{"formula": "orthorhombic CsCuO (110)/chalcopyrite AgAlTe₂ (101)", "xc": "r2SCAN+rVV10 with HSE06 band edges", "valence offset (film less substrate) [eV]": 1.32, "conduction offset (film less substrate) [eV]": 1.55}
{"formula": "Nb(110) on LiNbO3(11−20) (lithium niobate structure)", "xc": "r2SCAN+rVV10 with HSE06 band edges", "electron barrier [eV]": 0.91}
{"formula": "Ag (111)–CeO₂ (110) interface", "xc": "r2SCAN+rVV10", "spacing [Å]": 2.46}
{"formula": "orthorhombic PbCl₂ (100)/NaCl-type LiH (100)", "xc": "r2SCAN+rVV10", "work of separation [J/m²]": 0.15, "shortest distance across [Å]": 2.72, "interface dipole [eV]": -0.19}
{"formula": "cubic Na₂S (110)/orthorhombic GeS (001)", "xc": "r2SCAN+rVV10 with HSE06 band edges", "valence offset (film less substrate) [eV]": -1.28, "conduction offset (film less substrate) [eV]": 0.62}
{"formula": "Ni (100)/monolayer ZrSe₂ junction", "xc": "r2SCAN+rVV10 with HSE06 band edges", "remark": "this method failed a lab check: a barrier's change between two contacts, against spectra", "electron barrier [eV]": 0.31, "hole barrier [eV]": 0.732}
{"formula": "Ag(111) on Pd2Si(10−11) (Fe2P structure)", "xc": "r2SCAN+rVV10", "work of separation [J/m²]": 2.06, "work of adhesion (at most twice the metal's surface energy) [J/m²]": 2.06, "contact angle [degrees]": 48, "spacing [Å]": 1.94}
{"formula": "tetragonal CoPt (101)/hexagonal VP (10-10)", "xc": "r2SCAN+rVV10", "work of separation [J/m²]": 3.47, "shortest distance across [Å]": 2.17, "contact potential [eV]": 0.32}